{"compound": "Bi8GeV7O32", "space_group": "P1", "method": "r²SCAN", "calculated energy band gap [eV]": 0.6}
{"compound": "Cd₂Be₃Se₄S", "space_group": "Cmc2₁", "method": "HSE06", "calculated energy band gap [eV]": 3.3}